First-principles data

Formula  System  Functional  Remark  Result
a-TiO2 with chemisorbed Ru(EtCp) (OH: 4.1 nm⁻², bound through O, formed from Ru(EtCp)2 + O-H* with EtCpH released)  reaction Ru(EtCp)* + H2 → RuH* + EtCpH, 1.46 nm² cell, gas at 10 Pa  transition-state theory on optB88-vdW//r2SCAN+rVV10  not checked against measurements; a lower path may exist; includes a rearrangement of the surface; one patch of a glass that a learned potential made; the adsorbed molecule has a nearly broken bond; the saddle may be that of another motion; with estimated vibrations  log10 of the forward rate constant from the adsorbed state (s⁻¹) at 250 °C -25.0
amorphous InGaZnO4  O atom (bonded to 1 In and 3 Zn; 3.73 Å from the defect) at interstitial H (charge -1; as a hydroxyl; nearest metals Zn at 2.3 Å, In at 2.4 Å, Zn at 2.4 Å, Zn at 2.5 Å and Zn at 2.8 Å)  LAK on r2SCAN geometries  such values missed their lab check; a learned potential made the glass; it may ionize in a larger cell; metals trap two of the electrons, and in HSE06 such forms are almost never as stable as charge +1; includes a lasting rearrangement of the glass  C_Q (e²qQ/h) of ¹⁷O 2.18 MHz